With DFT (PBE), we obtain for Si4 Ta1 Ti1 (space group F222, no. 22) (under an applied pressure of 4 GPa) a maximum distance from Ti to its first-shell neighbors of 3.206 Å and a ΔV/V_0 of -2.348 %.
With DFT (PBEsol), we obtain for Hf2 Nb1 Si4 Ti1 (space group Pmmm, no. 47) a maximum distance from Ti to its first-shell neighbors of 2.579 Å.